Simulation summary

With transition-state theory on r²SCAN+rVV10, we obtain for the reaction [C4H9O3P]H* + Hf(OtBu)4 → [C4H9O3P]Hf(OtBu)3* + tBuOH (Hf(OtBu)4 = tetrakis(tert-butoxo)hafnium) at a full inhibitor layer of butylphosphonic acid (bound by BuPO3H2 + OH* → PC4H10O3* + H2O; 3.4 per nm²), less one molecule per cell, on OH-terminated amorphous SiO2 (4.1 OH nm⁻²) (10 Pa gas pressure, 1.45 nm² cell) (remark: not checked against measurements; an upper limit; one patch of a glass that a learned potential made; the slab has a lower form; with estimated vibrations) a log10 of the reaction probability per collision (250 °C) of 0.0.

Calculations on the reaction C2H4* + O* → CH2CH* + OH* on the Ru(10-15) surface with r²SCAN+rVV10//rev-vdW-DF2 (remark: not checked against measurements) yield a reaction energy (each species adsorbed separately) of 0.27 eV.